Simulation summary

When Ta4Mo3Mn in P4/mmm, tetragonal is calculated with DFT-r2SCAN, the imaginary part of the interband dielectric function at 3 eV is 19 and the imaginary part of the interband dielectric function at 5 eV is 18.
We ran DFT-r2SCAN on LaNiCN in P4/nmm, tetragonal and found that its imaginary part of the interband dielectric function at 3 eV is 10 and its imaginary part of the interband dielectric function at 5 eV is 5.3.
When Ca3Ru4Sn4 in I-43m, cubic is calculated with DFT-r2SCAN, the imaginary part of the interband dielectric function at 0.5 eV is 66, the imaginary part of the interband dielectric function at 0.75 eV is 32, the imaginary part of the interband dielectric function at 1 eV is 31, the imaginary part of the interband dielectric function at 1.25 eV is 21, the imaginary part of the interband dielectric function at 1.5 eV is 16 and the imaginary part of the interband dielectric function at 2 eV is 13.
When BaIr2GaP in I4mm is calculated with DFT-r2SCAN, the imaginary part of the interband dielectric function at 0.5 eV is 23, the imaginary part of the interband dielectric function at 0.75 eV is 18, the imaginary part of the interband dielectric function at 1 eV is 15, the imaginary part of the interband dielectric function at 1.25 eV is 15, the imaginary part of the interband dielectric function at 1.5 eV is 17 and the imaginary part of the interband dielectric function at 2 eV is 14.
When Y2SnN in P63/mmc, hexagonal is calculated with DFT-r2SCAN, the imaginary part of the interband dielectric function at 3 eV is 9.5 and the imaginary part of the interband dielectric function at 5 eV is 6.3.
We ran r²SCAN+rVV10 on BaAg3S3 in P63/m and found that its imaginary part of the interband dielectric function at 3 eV is 0.23 and its imaginary part of the interband dielectric function at 5 eV is 8.7.
We ran DFT-r2SCAN on Ca3Zn2In in P4/mmm, tetragonal and found that its imaginary part of the interband dielectric function at 3 eV is 6.3 and its imaginary part of the interband dielectric function at 5 eV is 4.2.
When YZn3Ga in I4mm is calculated with DFT-r2SCAN, the imaginary part of the interband dielectric function at 3 eV is 14 and the imaginary part of the interband dielectric function at 5 eV is 8.3.